First-principles data

## HfTiSi2 (Pmn21)
r²SCAN results
e-ph coupling constant: 0.136
electron mean free path at room temperature: 15.61 nm

## MgScAg2 (Fm-3m), constrained to the MgScCu2 lattice
r²SCAN results
e-ph coupling constant: 0.269
electron mean free path at room temperature: 10.15 nm